DFT results

Within HSE06, HfScInAl intermetallic in I4/mmm, tetragonal is found to have a calculated energy gap of 0.00 eV.
Within PBEsol, Cu2GaFeTe4 in I-4 is found to have a density of 6.128 g/cm3, a mean nearest-neighbour distance of 2.546 Å, a lattice parameter along the a axis of 5.919 Å, a length of lattice vector c of 11.80 Å and an avg. NN distance at the Fe site (4 neighbors) of 2.531 Å.